Compound; Functional; Remark; Result
IrO2(100)/MgSc2S4(110); r²SCAN+rVV10 with HSE06 band edges; this method failed a lab check: a barrier's change between two metals on one substrate; "E_c − E_F at the interface 1.89 eV; E_F − E_v at the interface 0.721 eV"
WN(0001)/CaF2(111); r²SCAN+rVV10 with HSE06 band edges; this method failed a lab check: a barrier's change between two metals on one substrate; "E_c − E_F at the interface 3.32 eV; E_F − E_v at the interface 6.18 eV"
Cu(100)/MgTe2(100); r²SCAN+rVV10 with HSE06 band edges; this method failed a lab check: a barrier's change between two metals on one substrate; "E_c − E_F at the interface 0.923 eV; E_F − E_v at the interface 0.819 eV"
Ta(110) on CaO(001) (rock salt structure); r²SCAN+rVV10 with HSE06 band edges; -; E_c − E_F at the interface 1.19 eV
Ag(111)/La2SiO5(100); r²SCAN+rVV10 with HSE06 band edges; this method failed a lab check: a barrier's change between two metals on one substrate; "E_c − E_F at the interface 2.91 eV; E_F − E_v at the interface 3.33 eV"
Pt on AlP(110); r²SCAN with HSE06 band edges; "this method failed a lab check: a barrier's change between two contacts on one III–V crystal; this method failed a lab check: a barrier's change between two nitrides or other such compounds on Si or Ge"; "E_c − E_F at the interface 0.927 eV; E_F − E_v at the interface 1.33 eV"
CrB(010)/Ba2PbO4(001); r²SCAN+rVV10 with HSE06 band edges; this method failed a lab check: a barrier's change between two metals on one substrate; "E_c − E_F at the interface -0.193 eV; E_F − E_v at the interface 2.60 eV"
P63/mmc Dy(10-11) on F-43m BN(110); r²SCAN+rVV10 with HSE06 band edges; "this method failed a lab check: a barrier's change between two metals on one substrate; 4f levels left out"; "E_c − E_F at the interface 2.62 eV; E_F − E_v at the interface 3.17 eV"